* SrAu₃Si₂ (No. 2), Sn_Si (6-fold site), 1 in 8: r2SCAN density of states within about 0.4 eV of the Fermi level 0.345 states/eV per atom
* MgLaGa2Al (I-4m2), (100) surface, 8.6 Å film: r2SCAN density of states within about 0.2 eV of the Fermi level 0.534 states/eV per atom
* Li₄SnPbS₄Se₂ (No. 8): PET-OMAD-S (machine-learned potential) shear modulus (Hill average) 12.81 GPa, Young's modulus (Hill average) 33.58 GPa, highest zone-centre vibration of the computed cell 390.1 cm⁻¹, energy of mixing from Li2SnS2Se and Li2PbS2Se in the Cmc21 structure 0.125 meV/atom, Poisson's ratio (Hill average) 0.310, longitudinal speed of sound in a polycrystal 3.500 km/s
* Pt₈GaCu₇ (No. 10), far pair: r2SCAN (remark: doubtful: the cell, or its vacuum, may be too small for this result) interaction energy of the pair (negative for attraction) 0.092 eV
* Mg2VI6 (P-1), S substituting for I (next to 3 Mg), 1 in 24: DSH (remark: doubtful) theoretical widest gap near the Fermi level 2.645 eV, theoretical gap between filled and empty levels 2.645 eV
* ordered Mg₀.₄Zn₀.₆Se₀.₄Te₀.₆ (No. 8): TASK theoretical widest gap near the Fermi level 1.992 eV, theoretical gap between filled and empty levels 1.992 eV
* In₂Ga₂Al₂AsSb₅ (No. 1): MACE-MPA-0 (machine-learned potential) shear modulus (Hill average) 22.58 GPa, Young's modulus (Hill average) 58.49 GPa, highest zone-centre vibration of the computed cell 303.6 cm⁻¹, energy of mixing from Ga4Al2AsSb5 and In4Al2AsSb5 in the C2 structure 6.372 meV/atom, Poisson's ratio (Hill average) 0.295, Vickers hardness (empirical estimate) 3.409 GPa
* TiIr2 (Cmmm), (100) surface, 7.7 Å film: vdW-DF surface energy 2.9 J/m2
* cobalt(II) tellurite (No. 62): r2SCAN (remark: not the ground state) bulk modulus 100 GPa
* BaPt2Zn4, (100) film, about 8 Å thick (on the ordered crystal's own axes), with Cd for the outermost Zn: PBEsol mean distance to the nearest neighbour 2.617 Å, height between the outermost atoms 8.581 Å, distance from a replaced site to the nearest atom of the rest of the film 2.668 Å
* ordered In₀.₈₇₅Ga₀.₁₂₅Te (No. 5), neutral V_In (site 4 of 5), 32-atom cell, from the pure elements: LDA (remark: doubtful: it includes the strain energy of another functional's geometry) defect formation energy 0.4 eV
* NbWMo₄ (No. 35): PET-MAD-S 1.6 (machine-learned potential) volume 16 Å³/atom
* NbPtCu(11-20) (No. 187), 6.5 Å film: r2SCAN mean distance to the nearest neighbour 2.588 Å, distance between the film's outermost nuclei 4.761 Å, shortest distance between two atoms 2.516 Å
* Ba₂GeAs₂ (No. 14), Sb_As (site 2 of 2), 1 in 16: B3PW91 theoretical widest gap near the Fermi level 1.378 eV, theoretical gap between filled and empty levels 1.378 eV
* GaS₂ (No. 2), two-dimensional crystal, 2 layers: HSE06+D3 theoretical band gap 2.2 eV
* MgSbSe₂I(010) (No. 12), 4.0 Å film: MACE-MPA-0 (machine-learned potential) surface energy 0.2 J/m2
* CuZnGaS₃ (No. 8): r2SCAN energy of formation -0.8 eV/atom
* MgAuZn2 (I-4m2): PBEsol lowest optical phonon at the zone centre (negative if imaginary) 100.1 cm⁻¹
* Sc₄C₂SbP (No. 187), As_Sb, 1 in 4: r2SCAN density of states within about 0.4 eV of the Fermi level 0.218 states/eV per atom
* Y₂CoAl (No. 123), Sn_Al, 1 in 8: r2SCAN density of states within about 0.4 eV of the Fermi level 0.448 states/eV per atom, spin polarisation near the Fermi level 17.54 %, net spin moment of the cell 7.195 μB, largest spin moment on one atom 1.612 μB
* CuGe₃As₄(110) (No. 31), 10.4 Å film: HSE06 (remark: doubtful: it includes the strain energy of another functional's geometry) surface energy 0.4 J/m2
* ZrNb₂MoS₈ (No. 156), Ta_Nb (site 1 of 2), 1 in 6: rVV10 density of states within about 0.4 eV of the Fermi level 0.427 states/eV per atom, spin polarisation near the Fermi level -7.00 %, largest spin moment on one atom 0.299 μB
* TaW₂Mo₈(001) (No. 12), 17.8 Å film: HSE06 density of states within about 0.2 eV of the Fermi level 0.466 states/eV per atom
* ordered CaAuMg₁.₅Zn₀.₅Ga (No. 5): PBEsol (remark: doubtful: the cell and its end members may not have kept one structure) energy of mixing from CaAuZn2Ga and CaAuMg2Ga in the I4mm structure -18.66 meV/atom
* TiRuPtAl (P4mm), (110) surface, 6.6 Å film: HSE06 density of states within about 0.2 eV of the Fermi level 0.370 states/eV per atom
* Ti₂VSi₂Ge(010) (No. 65), 12.8 Å film: PET-MAD-S 1.6 (machine-learned potential) surface energy 1.1 J/m2
* Pd₈SnSb₂(110) (No. 12), 7.8 Å film: BEEF-vdW work function 4.7 eV
* Ti4Nb3C3N4 (I4mm): optPBE-vdW (remark: doubtful: it includes the strain energy of another functional's geometry) energy of formation -1.3 eV/atom
* BaSrMgIn (No. 216): PBEsol density of states within about 0.4 eV of the Fermi level 0.778 states/eV per atom
* TiV₅(110) (No. 12), 7.3 Å film: HSE06 theoretical band gap 0.0 eV
* LiBaAlF₆ (No. 149): SCAN+rVV10 theoretical band gap 7.8 eV
* Ca₃MgTi₄O₁₂ (No. 6): HSE06 mean distance from Ca to its 8 nearest neighbours 2.476 Å, mean distance from Mg to its 8 nearest neighbours 2.435 Å